First-principles data

When Th substituting for Ce in CsCeCuS3 in Cmcm (1 in 6) is calculated with r2SCAN meta-GGA, the theoretical widest DOS gap near the Fermi level EF is 0.837 eV and the theoretical ε(lowest unoccupied) − ε(highest occupied) is 0.837 eV.